Relaxed structures from a DFT study of CH2CHNH2 adsorbed on Al-terminated Ni2Al3(10-11)

They can include metastable forms and reference structures, such as a clean host or a free molecule. Learned potentials proposed many of the starting structures, and made any amorphous part.

A slab (Al60C2H5NNi30), relaxed in rev-vdW-DF2 with the first 50 atoms held:
98
Lattice="11.7163 0 0 -5.5533 10.3166 0 0 0 25" pbc="T T F"
Al 5.361 1.13 6
Al 1.908 3.193 6
Al -1.546 5.256 6
Al 6.716 7.32 6
Al 3.262 9.383 6
Al 2.685 0.572 6.107
Al 8.154 1.882 6.054
Al -0.769 2.635 6.107
Al 4.7 3.946 6.054
Al 7.493 4.698 6.107
Al 1.246 6.009 6.054
Al 4.039 6.762 6.107
Al -2.208 8.072 6.054
Al 0.585 8.825 6.107
Al 6.055 10.136 6.054
Ni 9.837 0.777 7.418
Ni 6.383 2.841 7.418
Ni 2.929 4.904 7.418
Ni -0.524 6.967 7.418
Ni -3.978 9.031 7.418
Ni 7.162 0.221 7.528
Ni 3.708 2.284 7.528
Ni 0.254 4.348 7.528
Ni -3.2 6.411 7.528
Ni 5.063 8.474 7.528
Al 2.598 0.427 8.839
Al -0.856 2.49 8.839
Al 7.407 4.553 8.839
Al 3.953 6.617 8.839
Al 0.499 8.68 8.839
Al 5.391 1.179 8.892
Al 8.184 1.932 8.946
Al 1.937 3.243 8.892
Al 4.73 3.995 8.946
Al -1.517 5.306 8.892
Al 1.276 6.059 8.946
Al 6.746 7.369 8.892
Al -2.178 8.122 8.946
Al 3.292 9.433 8.892
Al 6.085 10.185 8.946
Ni 7.074 0.074 10.257
Ni 3.62 2.138 10.257
Ni 0.166 4.201 10.257
Ni -3.287 6.264 10.257
Ni 4.975 8.328 10.257
Ni 0.945 1.582 10.366
Ni 9.207 3.645 10.366
Ni 5.753 5.708 10.366
Ni 2.299 7.771 10.366
Ni -1.155 9.835 10.366
Al 8.095 1.822 11.643
Al 1.221 5.93 11.642
Al -2.24 7.982 11.649
Al 5.989 10.066 11.645
Al 2.622 0.47 11.713
Al 5.429 1.215 11.75
Al -0.863 2.515 11.715
Al 4.642 3.841 11.684
Al 3.971 6.657 11.742
Al 6.785 7.444 11.684
Al 0.524 8.688 11.711
Al 1.951 3.292 11.752
Al 7.45 4.612 11.78
Al -1.465 5.341 11.762
Al 3.298 9.485 11.777
Ni 5.651 5.528 13.134
Ni 0.823 1.397 13.196
Ni 6.406 2.926 13.239
Ni 2.99 4.966 13.245
Ni -3.913 9.135 13.212
Ni -1.259 9.652 13.197
Ni 9.89 0.861 13.276
Ni 9.055 3.461 13.285
Ni -0.465 7.06 13.263
Ni 2.212 7.551 13.286
Al 6.759 7.293 14.297
Al 5.285 1.166 14.429
Al 7.934 1.538 14.38
Al -0.705 2.767 14.44
Al 1.959 3.139 14.434
Al -1.67 5.299 14.446
Al 1.033 5.641 14.374
Al -2.356 7.848 14.445
Al 0.663 8.949 14.44
Al 5.921 9.853 14.43
Al 2.7 0.608 14.485
Al 3.328 9.308 14.478
Al 4.595 3.776 14.632
Al 4.113 6.686 14.598
Al 7.375 4.646 14.724
C 5.013 4.559 16.483
N 4.364 5.945 16.496
C 6.545 4.64 16.6
H 3.431 5.852 16.916
H 6.894 3.727 17.113
H 4.888 6.584 17.114
H 6.878 5.489 17.23
H 4.579 4.001 17.33

A slab (Al60C2H5NNi30), relaxed in rev-vdW-DF2 with the first 50 atoms held:
98
Lattice="11.7163 0 0 -5.5533 10.3166 0 0 0 25" pbc="T T F"
Al 5.361 1.13 6
Al 1.908 3.193 6
Al -1.546 5.256 6
Al 6.716 7.32 6
Al 3.262 9.383 6
Al 2.685 0.572 6.107
Al 8.154 1.882 6.054
Al -0.769 2.635 6.107
Al 4.7 3.946 6.054
Al 7.493 4.698 6.107
Al 1.246 6.009 6.054
Al 4.039 6.762 6.107
Al -2.208 8.072 6.054
Al 0.585 8.825 6.107
Al 6.055 10.136 6.054
Ni 9.837 0.777 7.418
Ni 6.383 2.841 7.418
Ni 2.929 4.904 7.418
Ni -0.524 6.967 7.418
Ni -3.978 9.031 7.418
Ni 7.162 0.221 7.528
Ni 3.708 2.284 7.528
Ni 0.254 4.348 7.528
Ni -3.2 6.411 7.528
Ni 5.063 8.474 7.528
Al 2.598 0.427 8.839
Al -0.856 2.49 8.839
Al 7.407 4.553 8.839
Al 3.953 6.617 8.839
Al 0.499 8.68 8.839
Al 5.391 1.179 8.892
Al 8.184 1.932 8.946
Al 1.937 3.243 8.892
Al 4.73 3.995 8.946
Al -1.517 5.306 8.892
Al 1.276 6.059 8.946
Al 6.746 7.369 8.892
Al -2.178 8.122 8.946
Al 3.292 9.433 8.892
Al 6.085 10.185 8.946
Ni 7.074 0.074 10.257
Ni 3.62 2.138 10.257
Ni 0.166 4.201 10.257
Ni -3.287 6.264 10.257
Ni 4.975 8.328 10.257
Ni 0.945 1.582 10.366
Ni 9.207 3.645 10.366
Ni 5.753 5.708 10.366
Ni 2.299 7.771 10.366
Ni -1.155 9.835 10.366
Al 4.663 3.862 11.64
Al 1.194 5.926 11.649
Al -2.254 7.983 11.646
Al 5.998 10.061 11.629
Al 2.613 0.441 11.685
Al 5.403 1.233 11.744
Al 8.088 1.775 11.707
Al -0.855 2.486 11.677
Al 7.42 4.6 11.748
Al 3.963 6.629 11.707
Al 0.524 8.714 11.746
Al 1.962 3.284 11.778
Al -1.489 5.339 11.785
Al 6.76 7.426 11.759
Al 3.33 9.467 11.756
Ni 9.107 3.507 13.144
Ni 0.858 1.385 13.174
Ni 6.474 2.885 13.248
Ni 5.626 5.527 13.223
Ni 2.188 7.588 13.198
Ni -3.937 9.154 13.225
Ni -1.252 9.64 13.192
Ni 9.853 0.873 13.269
Ni 2.996 4.984 13.277
Ni -0.496 7.014 13.297
Al 2.801 0.682 14.416
Al 5.55 1.022 14.402
Al -0.704 2.693 14.367
Al 4.553 3.585 14.38
Al 1.086 5.72 14.419
Al 4.099 6.913 14.445
Al 6.753 7.298 14.447
Al -2.398 7.823 14.406
Al 3.095 9.483 14.433
Al 5.828 9.818 14.37
Al 1.899 3.174 14.489
Al 7.397 4.662 14.6
Al -1.592 5.207 14.569
Al 0.554 8.763 14.553
Al 8.202 1.897 14.773
C 8.111 4.272 16.493
N -2.235 4.94 16.515
C 8.235 2.745 16.632
H -2.344 5.88 16.916
H -1.59 4.425 17.134
H 7.343 2.376 17.166
H 9.104 2.45 17.254
H 7.523 4.707 17.319

A slab (Al60C2H5NNi30), relaxed in rev-vdW-DF2 with the first 50 atoms held:
98
Lattice="11.7163 0 0 -5.5533 10.3166 0 0 0 25" pbc="T T F"
Al 5.361 1.13 6
Al 1.908 3.193 6
Al -1.546 5.256 6
Al 6.716 7.32 6
Al 3.262 9.383 6
Al 2.685 0.572 6.107
Al 8.154 1.882 6.054
Al -0.769 2.635 6.107
Al 4.7 3.946 6.054
Al 7.493 4.698 6.107
Al 1.246 6.009 6.054
Al 4.039 6.762 6.107
Al -2.208 8.072 6.054
Al 0.585 8.825 6.107
Al 6.055 10.136 6.054
Ni 9.837 0.777 7.418
Ni 6.383 2.841 7.418
Ni 2.929 4.904 7.418
Ni -0.524 6.967 7.418
Ni -3.978 9.031 7.418
Ni 7.162 0.221 7.528
Ni 3.708 2.284 7.528
Ni 0.254 4.348 7.528
Ni -3.2 6.411 7.528
Ni 5.063 8.474 7.528
Al 2.598 0.427 8.839
Al -0.856 2.49 8.839
Al 7.407 4.553 8.839
Al 3.953 6.617 8.839
Al 0.499 8.68 8.839
Al 5.391 1.179 8.892
Al 8.184 1.932 8.946
Al 1.937 3.243 8.892
Al 4.73 3.995 8.946
Al -1.517 5.306 8.892
Al 1.276 6.059 8.946
Al 6.746 7.369 8.892
Al -2.178 8.122 8.946
Al 3.292 9.433 8.892
Al 6.085 10.185 8.946
Ni 7.074 0.074 10.257
Ni 3.62 2.138 10.257
Ni 0.166 4.201 10.257
Ni -3.287 6.264 10.257
Ni 4.975 8.328 10.257
Ni 0.945 1.582 10.366
Ni 9.207 3.645 10.366
Ni 5.753 5.708 10.366
Ni 2.299 7.771 10.366
Ni -1.155 9.835 10.366
Al 8.114 1.801 11.633
Al 1.203 5.912 11.648
Al -2.267 7.991 11.63
Al 6.015 10.051 11.641
Al 5.452 1.239 11.693
Al -0.832 2.521 11.724
Al 4.636 3.866 11.667
Al 7.417 4.578 11.708
Al 3.967 6.633 11.72
Al 0.503 8.712 11.706
Al 2.634 0.479 11.768
Al 1.956 3.276 11.812
Al -1.493 5.349 11.761
Al 6.765 7.401 11.777
Al 3.316 9.472 11.755
Ni 2.188 7.626 13.137
Ni 9.859 0.845 13.239
Ni 0.851 1.398 13.212
Ni 9.107 3.461 13.18
Ni 5.635 5.512 13.228
Ni -0.471 7.042 13.245
Ni -1.291 9.618 13.199
Ni 6.438 2.953 13.25
Ni 2.983 4.97 13.281
Ni -3.938 9.102 13.267
Al 5.325 1.122 14.31
Al 7.968 1.613 14.402
Al 1.155 5.856 14.438
Al -2.39 7.731 14.393
Al 5.887 9.891 14.413
Al -0.79 2.599 14.492
Al 4.553 3.687 14.535
Al 7.572 4.787 14.459
Al -1.454 5.176 14.458
Al 4.026 6.808 14.482
Al 6.662 7.313 14.476
Al 0.603 8.893 14.46
Al 3.229 9.364 14.459
Al 2.684 0.53 14.628
Al 1.768 3.253 14.584
C 2.591 2.808 16.426
C 2.681 1.276 16.523
N 3.967 3.475 16.473
H 3.853 4.408 16.892
H 1.75 0.917 16.999
H 4.606 2.953 17.092
H 3.511 0.93 17.171
H 2.01 3.228 17.266
